DFT results

[HSE06 at r2SCAN's lattice] HfZrO4 (Pc), W on Hf's site next to interstitial H, polar orthorhombic phase, Hf and Zr in alternate (001) planes, charge -1, C1 symmetry: bond length H-W (at the defect) = 1.706 Å
[optB88-vdW//rev-vdW-DF2] reaction Ni(Me-amd)* → Ni(CH3NC(CH3)NCH2)* + H* on Ni/Si-terminated NiSi(010) (axes b < a < c), Me-amd: N,N'-dimethylacetamidinate (remark: this method puts whole depositions too far uphill): reaction energy (each species adsorbed separately) = -0.54 eV
[transition-state theory on HSE06-D3(BJ)//r2SCAN+rVV10] glassy GaF₃, ligand transfer F* + Hacac → acac* + HF, which hands acac to a top Ga atom (originally bonded to 5 F), surface unit cell of 1.39 nm² (remark: r2SCAN+rVV10 missed its lab check on barriers; a lower path may exist; one site of one small amorphous model; the products lie above the transition state): log10 of the rate constant of crossing the barrier in s⁻¹ (from the adsorbed state, 150 °C) = 2.8, log10 of the rate constant of crossing the barrier in s⁻¹ (from the adsorbed state, 250 °C) = 4.7, log10 of the rate constant of crossing the barrier in s⁻¹ (from the adsorbed state, 350 °C) = 6.0
[r2SCAN+rVV10] short-circuited Ir(111)/Hf₀.₅Zr₀.₅O₂(111)/Ir(111) capacitor with the film in the ferroelectric Pca2_1 phase, 6 cation planes thick, ordered alloy, fcc Ir strained to fit the film, abrupt single-domain model, polarization counted from cubic fluorite, with 1/2 O added for each outermost cation at its top interface, polarized toward the top interface, at the interface that the polarization points away from (remark: not checked against measurements): distance from the film's outermost cations to the electrode's first plane = 2.96 Å, buckling of the electrode's first plane = 0.15 Å, Bader charge of the nearer half of the electrode = 0.80 e/nm², mean Bader charge of the film's outermost O = -1.21 e, greatest height of the film's O beyond its outermost cations = 1.03 Å
[harmonic transition-state theory on optB88-vdW//rev-vdW-DF2] CH₃CH₂CH₂CH₂* → CH₃CH₂CH₂CH* + H* step on a θ-CuAl₂(101) slab with mixed Al/Cu termination (remark: the same calculation in rev-vdW-DF2 missed its lab check on barriers): log10 of the forward rate constant in s⁻¹ (200 °C) = -0.2, log10 of the forward rate constant in s⁻¹ (300 °C) = 2.1, log10 of the forward rate constant in s⁻¹ (400 °C) = 3.7, log10 of the backward rate constant in s⁻¹ (300 °C, per site at unit coverages) = 6.6
[r²SCAN] 4H-SiC (P63mc), Fe on Si's site, on the hexagonal site of Si, net spin 3 μB at charge +1 and 4 μB at charge 0 (remark: the spin is unsure): mass-weighted displacement ΔQ between the charge states (+1/0) = 0.74 amu^½ Å, largest displacement of an atom between the charge states (+1/0) = 0.07 Å
[r2SCAN+rVV10] hydroxylated m-HfO₂(1̄11) surface (OH coverage: 2.3 nm⁻² terminal, 2.3 nm⁻² bridging), band of the Ru-C stretch of CH bonded to two C and Ru (mixed with the antisymmetric Hf-O stretch of O bonded to three Hf and Ru; symmetric Hf-O stretch of O bonded to two Hf and Ru; one mode per cell) at the reacting site after the step O-H* + RuCp2 → O-Ru(C5H5)* + CpH, 1.3 nm² supercell (remark: the product may have lower forms): mean length of the stretching bonds = 2.144 Å, Cartesian force constant between the bond's two atoms (along the bond) = 7.6 eV/Å²
[r2SCAN+rVV10//rev-vdW-DF2] CH₂CH₂OH adsorbed on (110)-oriented Mo precovered with ethylbenzene at 1.7 × 10¹⁴ molecules/cm², 1.75 nm² cell, PhEt: ethylbenzene (remark: the same calculation in rev-vdW-DF2 missed its lab check on clean surfaces; the search may have missed a lower arrangement of the layer; the clean surface was searched harder than the layer; the clean surface's cell may differ in width): change in adsorption energy from the clean surface (positive if weaker) = 0.33 eV
[r2SCAN on HSE06 geometries] wurtzite GaN (P63mc), Mn on Ga's site next to a vacancy of Ga, charge 0, spin 5/2, about Cs symmetry, nucleus: Ga with 4 N at 1.92 to 1.95 Å, 5.54 Å from the atom with the most spin, mean of 2 alike (remark: may be spin-contaminated): quadrupole coupling eQVzz/h of ⁶⁹Ga = 10.9 MHz, net spin on the atom (in its Voronoi cell) = -0.007 electrons
[RPBE] Cl diffusion in bulk Ir (remark: the same calculation in r2SCAN missed its lab check): activation energy including any defect formation = 2.98 eV
[DD-PBE0 on HSE06 geometries] zinc-blende SiGe (F-43m), Y on Si's site, an ordered alloy, charge 0, spin 1/2, about Cs symmetry, nucleus: Y with 4 Ge at 2.73 to 2.82 Å and 1 Si at 3.33 Å, part of the defect, 2.82 Å from the atom with the most spin (remark: sensitive to the k-mesh; rough, as it's sensitive to the k-mesh; the isotropic part lacks core polarization): isotropic ⁸⁹Y hyperfine coupling a = -1.75 MHz, axial ⁸⁹Y hyperfine coupling b (A∥ = a + 2b) = -4.57 MHz
[r²SCAN] interstitial H in amorphous In-Sn oxide (In:Sn = 1:1), charge +1, as a hydroxyl whose O is bonded to Sn at 2.06 Å, In at 2.22 Å, with the next O 1.64 Å from H (remark: a learned potential made the glass; this method's wavenumbers just missed their lab check): harmonic O-H stretch wavenumber = 3179 cm-1, O-H bond length = 0.990 Å, Bader charge of H = 0.64 e
[transition-state theory with Eckart tunneling on PBE0-D3(BJ)//ωB97X-D3(BJ)] bimolecular gas-phase exchange WO₂Cl₂ + SiF₄ → WO₂ClF + SiClF₃ (remark: not checked against measurements): log10 of the rate constant in cm³ molecule⁻¹ s⁻¹ (100 °C, high-pressure limit) = -29.4, log10 of the rate constant in cm³ molecule⁻¹ s⁻¹ (200 °C, high-pressure limit) = -26.3, log10 of the rate constant in cm³ molecule⁻¹ s⁻¹ (300 °C, high-pressure limit) = -24.3, log10 of the rate constant in cm³ molecule⁻¹ s⁻¹ (400 °C, high-pressure limit) = -22.8
[r²SCAN] amorphous Ga-Zn oxide (Ga:Zn = 1:5), Zn atom (neighbours O at 1.95, 2.05, 2.12 and 2.42 Å; H at 1.74 Å; nearest metal Ga at 2.96 Å; 1.74 Å from the defect) at an O vacancy with one H 2.3 Å away (charge -1; as H on metal; the missing O was bonded to 2 Ga and 1 Zn; the metals nearest to the vacant site are Ga at 1.6 Å, Ga at 1.8 Å, Zn at 2.5 Å, Zn at 2.9 Å and Zn at 3.3 Å) (remark: such values missed their lab check; a learned potential made the glass; metals trap two of the electrons, and in HSE06 such forms are almost never as stable as charge +1): quadrupole coupling C_Q of ⁶⁷Zn = 38.7 MHz, field-gradient asymmetry η = 0.30
[ωB97M-V//r2SCAN+rVV10] clean AlAs (110), neutral Bi atom on As's site, surface cell area 1.36 nm² (remark: r2SCAN+rVV10 missed its lab check): segregation energy from the sixth atomic layer to the top atomic layer (negative if favourable) = -0.78 eV, segregation energy from the sixth atomic layer to the second atomic layer (negative if favourable) = -0.09 eV, segregation energy from the sixth atomic layer to the third atomic layer (negative if favourable) = -0.14 eV, segregation energy from the sixth atomic layer to the fourth atomic layer (negative if favourable) = -0.02 eV
[HSE] h-BN (P6₃/mmc), B_N–O_N center, at the measured lattice, charge 0, spin 1/2, about C1 symmetry, nucleus: B with 2 N at 1.45 Å and 1 B at 1.58 Å, 1.58 Å from the atom with the most spin: quadrupole coupling eQVzz/h of ¹¹B = 4.46 MHz, field-gradient asymmetry η = 0.53, net spin on the atom (in its Voronoi cell) = 0.073 electrons, net s spin on the atom (in its PAW sphere) = -0.002 electrons, net p spin on the atom (in its PAW sphere) = 0.024 electrons